Calculated properties

## gillardite (H6Cu3NiO6Cl2)
DFT (r2SCAN) results
near-Fermi-level density of states (DOS, window half-width ≈ 0.4 eV): 0.021 states/eV per atom
spin polarization near EF: -34.16 %
highest spin magnetic moment among all atomic sites: 1.699 μ_B

## ordered FeAsTe0.75Se0.25 (P1, triclinic)
mBEEF results
remark: doubtful: it includes the strain energy of another functional's geometry
formation energy referenced to the P21/c phases of FeAsTe and FeAsSe: 14.62 meV/atom